Formula	Case	Functional	Remark	Average length of the bonds undergoing the stretching vibration [Å]
amorphous SiO2 with 4.1 OH per nm²	band of the antisymmetric Si-O stretch of OH bonded to Si (mixed with the bend of OH bonded to Si; one mode per cell) at the reacting site after the step O-H* + SiMe3Cl → O-SiMe3* + HCl, 1.5 nm² cell	rev-vdW-DF2	one small patch, and a learned potential made the glass; the product may have lower forms	1.617